Computed values

With PBEsol, we obtain for an oxygen vacancy in a stack of (010)-oriented monoclinic HfO2 between two TiN(001) electrodes (2.0 Å from the terminating plane of the electrode at interface 1, local bonding 3 Hf + 1 Ti, density per area 9.4×10¹³ cm⁻²) (remark: one site in one model; only its sign was checked against measurements) a shift of the electron barrier (positive if the effective work function rises) of -0.08 eV.